Calculated properties

Within AM05, HfTiW4 [No. 216] is found to have a density of states within about 0.4 eV of the Fermi level of 0.488 states/eV per atom.
Within GGA-PBE, the WRuO4 (1 0 0) surface [No. 113] (9.5 Å film) is found to have an ionization energy of 5.63 eV.